[r2SCAN shifted to the HSE06 gap] GdSb3O9 [P21/m]: refractive index in the long-wavelength limit = 1.97, ε_inf = 3.88, n at 589 nm = 2.01, long-wavelength birefringence = 0.054, Δn(589 nm) = 0.054, νd = 31
[r2SCAN shifted to the HSE06 gap] Ba3Si6O9N4 [P3]: refractive index in the long-wavelength limit = 1.75, ε_inf = 3.05, n at 589 nm = 1.77, long-wavelength birefringence = 0.008, Δn(589 nm) = 0.008, νd = 60
[r2SCAN shifted to the HSE06 gap] FrLi3S2 [C2/m]: refractive index in the long-wavelength limit = 1.95, ε_inf = 3.81, n at 589 nm = 2.02, long-wavelength birefringence = 0.031, Δn(589 nm) = 0.041, νd = 20
[r2SCAN+U+rVV10 shifted to the HSE06 gap] CaMn2Cl6 [C2/m]: refractive index in the long-wavelength limit = 1.77, ε_inf = 3.13, n at 589 nm = 1.79, long-wavelength birefringence = 0.036, Δn(589 nm) = 0.038, νd = 42
[r2SCAN shifted to the HSE06 gap] TaSbO5 [C2/c]: refractive index in the long-wavelength limit = 2.03, ε_inf = 4.13, n at 589 nm = 2.08, long-wavelength birefringence = 0.195, Δn(589 nm) = 0.215, νd = 35
[r2SCAN shifted to the HSE06 gap] CsFeInH6 [P312]: refractive index in the long-wavelength limit = 2.00, ε_inf = 3.99, n at 589 nm = 2.07, long-wavelength birefringence = 0.181, Δn(589 nm) = 0.225, νd = 16
[r2SCAN shifted to the HSE06 gap] ErP3O9 [Cc]: refractive index in the long-wavelength limit = 1.55, ε_inf = 2.41, n at 589 nm = 1.56, long-wavelength birefringence = 0.014, Δn(589 nm) = 0.015, νd = 79
[r2SCAN shifted to the HSE06 gap] SrCa2SbN [P4/mmm]: refractive index in the long-wavelength limit = 2.83, ε_inf = 8.03, n at 589 nm = 3.17, long-wavelength birefringence = 0.109, Δn(589 nm) = 0.043, direct absorption edge (α = 1 μm⁻¹) = 1.04 eV
[r2SCAN shifted to the HSE06 gap with spin–orbit coupling] Ag2TeCl6 [R-3]: refractive index in the long-wavelength limit = 2.21, ε_inf = 4.86, n at 589 nm = 2.35, long-wavelength birefringence = 0.097, Δn(589 nm) = 0.122, νd = 9.6
[r2SCAN+rVV10 shifted to the HSE06 gap] C13H15BrO3 [P2_1]: refractive index in the long-wavelength limit = 1.71, ε_inf = 2.93, n at 589 nm = 1.75, long-wavelength birefringence = 0.082, Δn(589 nm) = 0.095, νd = 25
[r2SCAN shifted to the HSE06 gap] Ba3ScGa2O8 [C2/m]: refractive index in the long-wavelength limit = 1.94, ε_inf = 3.75, n at 589 nm = 2.03, long-wavelength birefringence = 0.195, Δn(589 nm) = 0.329, direct absorption edge (α = 1 μm⁻¹) = 2.60 eV
[r2SCAN+U+rVV10 shifted to the HSE06 gap] K3PbMn2Cl9 [P-3m1]: refractive index in the long-wavelength limit = 1.77, ε_inf = 3.14, n at 589 nm = 1.81, long-wavelength birefringence = 0.036, Δn(589 nm) = 0.041, νd = 26
[r2SCAN shifted to the HSE06 gap] MgZn2MoN4 [I-42m]: refractive index in the long-wavelength limit = 2.51, ε_inf = 6.32, n at 589 nm = 2.66, long-wavelength birefringence = 0.115, Δn(589 nm) = 0.142, νd = 13
[r2SCAN+U shifted to the HSE06 gap] Na2TiVO5 [Cmc21]: refractive index in the long-wavelength limit = 1.97, ε_inf = 3.87, n at 589 nm = 2.02, long-wavelength birefringence = 0.063, Δn(589 nm) = 0.081, νd = 22
[r2SCAN+U shifted to the HSE06 gap] BaCuNiF7 [C2]: refractive index in the long-wavelength limit = 1.79, ε_inf = 3.20, n at 589 nm = 2.00, long-wavelength birefringence = 0.088, Δn(589 nm) = 0.493, direct absorption edge (α = 1 μm⁻¹) = 1.95 eV
[r2SCAN shifted to the HSE06 gap] Rb3Na2PuF9 [P-3m1]: refractive index in the long-wavelength limit = 1.44, ε_inf = 2.07, n at 589 nm = 1.44, long-wavelength birefringence = 0.024, Δn(589 nm) = 0.026, νd = 82
[r2SCAN shifted to the HSE06 gap] FrLiCm2O4 [Cmcm]: refractive index in the long-wavelength limit = 2.04, ε_inf = 4.15, n at 589 nm = 2.09, long-wavelength birefringence = 0.048, Δn(589 nm) = 0.055, νd = 29
[r2SCAN shifted to the HSE06 gap with spin–orbit coupling] AcBi2O4At [P4/mmm]: refractive index in the long-wavelength limit = 3.03, ε_inf = 9.18, n at 589 nm = 2.74, long-wavelength birefringence = 0.679, Δn(589 nm) = 0.036, direct absorption edge (α = 1 μm⁻¹) = 0.55 eV
[r2SCAN shifted to the HSE06 gap] Y5As2O10Br [C2/m]: refractive index in the long-wavelength limit = 2.02, ε_inf = 4.08, n at 589 nm = 2.07, long-wavelength birefringence = 0.080, Δn(589 nm) = 0.088, νd = 30
[r2SCAN shifted to the HSE06 gap] RaSrO2 [R-3m]: refractive index in the long-wavelength limit = 1.91, ε_inf = 3.64, n at 589 nm = 1.95, long-wavelength birefringence = 0.003, Δn(589 nm) = 0.000, νd = 30
[r2SCAN shifted to the HSE06 gap] Tl3Ba2PaO6 [C2/m]: refractive index in the long-wavelength limit = 2.28, ε_inf = 5.18, n at 589 nm = 2.41, long-wavelength birefringence = 0.023, Δn(589 nm) = 0.034, νd = 11
[r2SCAN+rVV10 shifted to the HSE06 gap] Rb3GaP2 [Ibam]: refractive index in the long-wavelength limit = 2.51, ε_inf = 6.32, n at 589 nm = 2.95, long-wavelength birefringence = 0.141, Δn(589 nm) = 0.170, direct absorption edge (α = 1 μm⁻¹) = 1.54 eV
[r2SCAN shifted to the HSE06 gap] K2La2O(BO3)2 [P2_1/c]: refractive index in the long-wavelength limit = 1.77, ε_inf = 3.13, n at 589 nm = 1.79, long-wavelength birefringence = 0.027, Δn(589 nm) = 0.028, νd = 51
[r2SCAN+U shifted to the HSE06 gap] LiAg2MnCl6 [P1]: refractive index in the long-wavelength limit = 2.40, ε_inf = 5.75, n at 589 nm = 1.39, long-wavelength birefringence = 0.789, Δn(589 nm) = 0.726, direct absorption edge (α = 1 μm⁻¹) = 0.96 eV
[r2SCAN+rVV10 shifted to the HSE06 gap] K2Se5 (potassium pentaselenide) [P2_12_12_1]: refractive index in the long-wavelength limit = 2.59, ε_inf = 6.72, n at 589 nm = 3.23, long-wavelength birefringence = 0.144, Δn(589 nm) = 0.218, direct absorption edge (α = 1 μm⁻¹) = 1.72 eV
[r2SCAN shifted to the HSE06 gap] Ac2(CN2)NCl [Cmmm]: refractive index in the long-wavelength limit = 2.10, ε_inf = 4.43, n at 589 nm = 2.18, long-wavelength birefringence = 0.091, Δn(589 nm) = 0.086, νd = 21
[r2SCAN shifted to the HSE06 gap with spin–orbit coupling] Y2Bi4S9 [P-3c1]: refractive index in the long-wavelength limit = 3.17, ε_inf = 10.1, n at 589 nm = 4.20, long-wavelength birefringence = 0.037, Δn(589 nm) = 0.167, direct absorption edge (α = 1 μm⁻¹) = 1.75 eV
[r2SCAN+U shifted to the HSE06 gap] NaLi2CeCl6 [R3]: refractive index in the long-wavelength limit = 1.63, ε_inf = 2.65, n at 589 nm = 1.64, long-wavelength birefringence = 0.009, Δn(589 nm) = 0.010, νd = 60
[r2SCAN shifted to the HSE06 gap with spin–orbit coupling] SrAt2·2H2O [C2/c]: refractive index in the long-wavelength limit = 2.07, ε_inf = 4.30, n at 589 nm = 2.20, long-wavelength birefringence = 0.033, Δn(589 nm) = 0.049, direct absorption edge (α = 1 μm⁻¹) = 2.58 eV
[r2SCAN shifted to the HSE06 gap] Cu2PdCl4 [I4/m]: refractive index in the long-wavelength limit = 2.39, ε_inf = 5.70, n at 589 nm = 3.70, long-wavelength birefringence = 0.467, Δn(589 nm) = 0.650, direct absorption edge (α = 1 μm⁻¹) = 1.99 eV
[r2SCAN+rVV10 shifted to the HSE06 gap] LiBa2AgP2 [P-6m2]: refractive index in the long-wavelength limit = 2.96, ε_inf = 8.78, n at 589 nm = 3.82, long-wavelength birefringence = 0.162, Δn(589 nm) = 0.362, direct absorption edge (α = 1 μm⁻¹) = 1.65 eV
[r2SCAN+U+rVV10 shifted to the HSE06 gap] TlMnGe2Br8 [P-1]: refractive index in the long-wavelength limit = 2.44, ε_inf = 5.95, n at 589 nm = 2.20, long-wavelength birefringence = 0.381, Δn(589 nm) = 0.416, direct absorption edge (α = 1 μm⁻¹) = 0.94 eV